First-principles data

Within DFT-r2SCAN, Pd8Al2Se (space group C2/m) is found to have a reflectance (450 nm) of 48 %, a reflectance (550 nm) of 53 %, a reflectance (633 nm) of 55 % and a reflectance (650 nm) of 55 %.
Within r2SCAN+rVV10, the rhodium fluoride RhF4 (space group Cmmm, No. 65) is found to have a formation energy of -1.60 eV per atom.